r2SCAN molecular dynamics predicts that the recoil ejection of RuCl from the surface of initially bare Ru(0001), then modified (added Cl: 7.9 per nm²) (kick along the outward normal to the group fragment of 1 Ru and 1 Cl as a whole with ligands that it shared with its neighbours, which has 9 Ru-Ru, 2 Ru-Cl and 2 Cl-Ru bonds to the surface and whose Ru lies 2.09 Å below the highest atom, 0.76 nm² cell at 0 K, one trajectory after a recoil of 10.08 eV) has a kinetic energy of the fragment of 1 Ru and 1 Cl along the normal (at 14.89 fs) of 9.01 eV, a kinetic energy of the fragment of 1 Ru and 1 Cl along the normal (at 29.95 fs) of 7.38 eV, a kinetic energy of the fragment of 1 Ru and 1 Cl along the normal (at 46.34 fs) of 5.78 eV, a kinetic energy of the fragment of 1 Ru and 1 Cl along the normal (at 64.26 fs) of 4.81 eV, a kinetic energy of the fragment of 1 Ru and 1 Cl along the normal (at 82.29 fs) of 4.18 eV and a kinetic energy of the fragment of 1 Ru and 1 Cl along the normal (at 105.19 fs) of 3.46 eV.